Simulation summary

Ba<sub>3</sub>Hf<sub>2</sub>O<sub>7</sub> [I4/mmm, #139] by BSE on r²SCAN => O K-edge linear dichroism 1.23 Mb, redshift of the first oxygen K-edge peak from the conduction band onset by the Bethe-Salpeter equation 0.0 eV
fergusonite YNbO4 [C2/c] by BSE on r²SCAN => O K-edge linear dichroism 2.23 Mb, redshift of the first oxygen K-edge peak from the conduction band onset by the Bethe-Salpeter equation 2.0 eV
keatite silica by BSE on r²SCAN => O K-edge linear dichroism 0.411 Mb, redshift of the first oxygen K-edge peak from the conduction band onset by the Bethe-Salpeter equation -0.7 eV
ordered Sn<sub>0.5</sub>Ge<sub>0.5</sub>O<sub>2</sub> [I4<sub>1</sub>md, #109] by BSE on r²SCAN => O K-edge linear dichroism 1.97 Mb, redshift of the first oxygen K-edge peak from the conduction band onset by the Bethe-Salpeter equation -2.2 eV
Zn<sub>2</sub>BeO<sub>3</sub> [Imm2, #44] by BSE on r²SCAN => O K-edge linear dichroism 0.94 Mb, redshift of the first oxygen K-edge peak from the conduction band onset by the Bethe-Salpeter equation -1.8 eV
P<sub>2</sub>Te<sub>2</sub>O<sub>9</sub> [Cc, #9] by BSE on r²SCAN => O K-edge linear dichroism 3.13 Mb, redshift of the first oxygen K-edge peak from the conduction band onset by the Bethe-Salpeter equation 1.6 eV
strontium selenate (SrSeO<sub>4</sub>) [I4<sub>1</sub>/a, #88] by BSE on r²SCAN => O K-edge linear dichroism 0.91 Mb, redshift of the first oxygen K-edge peak from the conduction band onset by the Bethe-Salpeter equation 3.2 eV
Si<sub>3</sub>As<sub>2</sub>O<sub>9</sub> [P6<sub>3</sub>/m, #176] by BSE on r²SCAN => O K-edge linear dichroism 0.441 Mb, redshift of the first oxygen K-edge peak from the conduction band onset by the Bethe-Salpeter equation 2.8 eV
ordered Ba<sub>0.2</sub>Sr<sub>0.8</sub>O [R-3m, #166] by BSE on r²SCAN => O K-edge linear dichroism 0.55 Mb, redshift of the first oxygen K-edge peak from the conduction band onset by the Bethe-Salpeter equation -1.8 eV
lanthanum oxysulfate (La<sub>2</sub>O<sub>2</sub>(SO<sub>4</sub>)) [C2/c, #15] by BSE on r²SCAN => O K-edge linear dichroism 1.86 Mb, redshift of the first oxygen K-edge peak from the conduction band onset by the Bethe-Salpeter equation 1.1 eV
Ga<sub>4</sub>SnO<sub>8</sub> [C2/m, #12] by BSE on r²SCAN => O K-edge linear dichroism 2.83 Mb, redshift of the first oxygen K-edge peak from the conduction band onset by the Bethe-Salpeter equation -2.2 eV
Ca<sub>3</sub>CdO<sub>4</sub> [Pmmn, #59] by BSE on r²SCAN => O K-edge linear dichroism 1.98 Mb, redshift of the first oxygen K-edge peak from the conduction band onset by the Bethe-Salpeter equation -1.0 eV
Y<sub>2</sub>O<sub>2</sub>(O<sub>2</sub>) [C2/m, #12] by BSE on r²SCAN => O K-edge linear dichroism 1.64 Mb, redshift of the first oxygen K-edge peak from the conduction band onset by the Bethe-Salpeter equation 0.9 eV
Ge<sub>3</sub>As<sub>2</sub>O<sub>9</sub> [P6<sub>3</sub>/m, #176] by BSE on r²SCAN => O K-edge linear dichroism 1.50 Mb, redshift of the first oxygen K-edge peak from the conduction band onset by the Bethe-Salpeter equation 0.8 eV
ThTa<sub>2</sub>O<sub>7</sub> [C2/m, #12] by BSE on r²SCAN => O K-edge linear dichroism 3.09 Mb, redshift of the first oxygen K-edge peak from the conduction band onset by the Bethe-Salpeter equation 0.3 eV
KNaTiO3 [C2/c] by BSE on r²SCAN => O K-edge linear dichroism 2.51 Mb, redshift of the first oxygen K-edge peak from the conduction band onset by the Bethe-Salpeter equation 1.2 eV
BaSrMgWO<sub>6</sub> [F-43m, #216] by BSE on r²SCAN => O K-edge linear dichroism 0.00 Mb, redshift of the first oxygen K-edge peak from the conduction band onset by the Bethe-Salpeter equation 2.0 eV
Ba<sub>2</sub>TiOF<sub>6</sub> [Cc, #9] by BSE on r²SCAN => O K-edge linear dichroism 3.37 Mb, redshift of the first oxygen K-edge peak from the conduction band onset by the Bethe-Salpeter equation 3.5 eV
AcTaO<sub>4</sub> [Cmc2<sub>1</sub>, #36] by BSE on r²SCAN => O K-edge linear dichroism 3.16 Mb, redshift of the first oxygen K-edge peak from the conduction band onset by the Bethe-Salpeter equation 0.4 eV
teepleite (Na<sub>2</sub>[B(OH)<sub>4</sub>]Cl) by BSE on r²SCAN => O K-edge linear dichroism 0.65 Mb, redshift of the first oxygen K-edge peak from the conduction band onset by the Bethe-Salpeter equation 2.3 eV
LiSr<sub>3</sub>SbO<sub>6</sub> [R-3c, #167] by BSE on r²SCAN => O K-edge linear dichroism 0.372 Mb, redshift of the first oxygen K-edge peak from the conduction band onset by the Bethe-Salpeter equation 1.3 eV
La2TiO5 [Pnma] by BSE on r²SCAN => O K-edge linear dichroism 3.03 Mb, redshift of the first oxygen K-edge peak from the conduction band onset by the Bethe-Salpeter equation 1.8 eV
huanzalaite (magnesium tungstate) by BSE on r²SCAN => O K-edge linear dichroism 3.93 Mb, redshift of the first oxygen K-edge peak from the conduction band onset by the Bethe-Salpeter equation 2.4 eV
X2-scandium oxyorthosilicate by BSE on r²SCAN => O K-edge linear dichroism 1.29 Mb, redshift of the first oxygen K-edge peak from the conduction band onset by the Bethe-Salpeter equation 1.5 eV
In<sub>7</sub>GeIrO<sub>8</sub> [F-43m, #216] by BSE on r²SCAN => O K-edge linear dichroism 0.00 Mb, redshift of the first oxygen K-edge peak from the conduction band onset by the Bethe-Salpeter equation -2.2 eV
CaFe2O4-type BaDy<sub>2</sub>O<sub>4</sub> by BSE on r²SCAN => O K-edge linear dichroism 0.92 Mb, redshift of the first oxygen K-edge peak from the conduction band onset by the Bethe-Salpeter equation -0.7 eV
holmium phosphate (HoPO<sub>4</sub>) [I4<sub>1</sub>/amd, #141] by BSE on r²SCAN => O K-edge linear dichroism 1.25 Mb, redshift of the first oxygen K-edge peak from the conduction band onset by the Bethe-Salpeter equation 0.5 eV
La3AlO6 [Cmc21] by BSE on r²SCAN => O K-edge linear dichroism 0.80 Mb, redshift of the first oxygen K-edge peak from the conduction band onset by the Bethe-Salpeter equation 0.9 eV